DFT results

Compound & Space group & System & experiment & Functional & Remark & Result \\
\hline
strontium aluminum tantalate & P4/mmm & +1% uniaxial strain along [100] & - & PET-MAD-S 1.6 (machine-learned potential) & - & strain energy E$_s$ 1.126 meV atom⁻¹; axial stress under uniaxial loading (tensile positive) 2.986 GPa \\
Hf$_2$ZrNbO$_8$ & Amm2 & - & - & LDA & doubtful & N(E) within ~0.4 eV of E$_F$ 0.305 states/eV per atom \\
MoPtTe$_4$ & P2/m & - & - & r2SCAN & - & N(E) within ~0.2 eV of E$_F$ 0.609 states/eV per atom \\
rocksalt tin(II) selenide & - & - & - & PBEsol & without LO-TO splitting & top zone-centre optical mode 40 cm-1 \\
TaNb$_2$Ru$_9$ & P4/mmm & -0.8% uniaxial strain along [110] & - & PBE & - & a-axis lattice constant 3.877 Å; c-axis lattice parameter 11.74 Å; density 12.01 g/cm3; average distance from each atom to its closest neighbor 2.730 Å; d$_{min}$(Ta–first shell) 2.730 Å; longest Ta bond length in the first coordination shell 2.756 Å \\
TiGeSi$_2$N$_4$O$_2$ & P1 & +2.4% uniaxial strain along [010], other dimensions held & - & PBEsol & doubtful & strain energy E$_s$ 4.784 meV atom⁻¹ \\
SnCdO$_2$ & P4/nmm & - & - & PBE+D3(BJ) & - & density 6.729 g/cm3; average distance from each atom to its closest neighbor 2.241 Å; a-axis lattice constant 4.053 Å; c-axis lattice parameter 7.904 Å; mean Cd-site bond distance (CN = 4) 2.224 Å \\
Sc$_2$TaNbO$_8$ & P2 & -2.4% uniaxial strain along [100] & - & TPSS & - & harmonic average of the effective mass of holes over crystal directions 1.259 m_0 \\
Cu$_2$PbGeS$_4$ & I$\bar{4}$ & +2.4% biaxial strain in the (001) plane & unstrained Cu2PbGeS4 (trigonal): band gap 1.55 eV & HSE06 & - & calculated bandgap 1.39 eV \\
FeRu & P4/nmm & - & - & PET-OMat-S (machine-learned potential) & - & formation energy from the elements 0.11 eV atom⁻¹ \\
Al$_6$AsP$_2$Sb$_3$ & Cm & +0.8% uniaxial strain along [001] & - & optB88-vdW & - & calculated minimum direct energy gap 0.390 eV \\
Si2CGe & R3m & - & - & PET-MAD-S 1.6 (machine-learned potential) & - & V/N 15.2 Å3/atom \\
BiSbSeTe$_2$ & - & two-dimensional crystal, +1.6% uniaxial strain in its plane, at right angles to a shortest lattice vector & - & RPBE+D3 & doubtful & EA 4.49 eV \\
GeSi$_9$C$_2$ & Cm & -3% biaxial strain in the (010) plane & - & AM05 & - & N(E) within ~0.4 eV of E$_F$ 0.114 states/eV per atom \\
ZrPtS2Se2 & - & sheet, -0.75% biaxial strain in its plane & - & PBEsol & without LO-TO splitting & top zone-centre optical mode 381 cm-1 \\
kesterite copper zinc tin selenide & I$\bar{4}$ & - & a = 5.688 Å (tetragonal), density 5.689 g/cm³ (tetragonal) & PBEsol & - & a-axis lattice constant 5.666 Å; c-axis lattice parameter 11.32 Å; density 5.728 g/cm3; average distance from each atom to its closest neighbor 2.423 Å; d$_{min}$(Sn–first shell) 2.588 Å; longest Sn bond length in the first coordination shell 2.588 Å \\